DFT results

Within DFT (r2SCAN), Pmc21 MgZnO2 doped with 2.6×10^21 cm^-3 Si on Zn sites (12.5% substitution) (ordered alloy host, neutral dopants in a periodic supercell, lattice fixed at undoped r2SCAN values, C_s site, without spin-orbit coupling) (remark: not checked against measurements; the host is distorted throughout the cell) is found to have a calculated centroid of the lowest in-gap impurity band above the VBM of 0.11 eV, a calculated onset of the lowest impurity band in the gap relative to E_VBM of 0.01 eV, a calculated top of the lowest impurity band in the gap above the valence band edge of 0.16 eV, a percent occupancy of the lowest impurity band in the forbidden gap of 100 %, a Si weight of the lowest impurity band in the band gap of 0.0 % and a Si-neighbor fraction of the lowest IB in the gap of 22 %.